Crystal	Symmetry	System	Theory	Remark	Highest zone-center phonon [cm-1]
Zn$_5$Se$_3$STe	Cm	-	DFT (r2SCAN)	without LO-TO splitting	306
ordered Hg$_{0.5}$Zn$_{0.5}$Te	I$\bar{4}$2d	-	DFT (r2SCAN)	without LO-TO splitting	178
BiAlCsH	P3m1	-	r2SCAN+D3(BJ)-ATM	without LO-TO splitting	1654
Al$_6$RhSr	P4/mmm	-	PET-MAD-S 1.6 (machine-learned potential)	without LO-TO splitting	394
Pb$_5$SrSe$_6$	C2/m	pressure: 1.5 GPa	DFT-PBEsol	without LO-TO splitting	154
Rb2LiIrI6	P-3m1	-	DFT (r2SCAN)	without LO-TO splitting	228
ZrLiSe$_2$	P$\bar{3}$m1	-	DFT-PBEsol	without LO-TO splitting	329
Mn8CN	Fm-3m	-	SevenNet-l3i5 (machine-learned potential)	without LO-TO splitting	798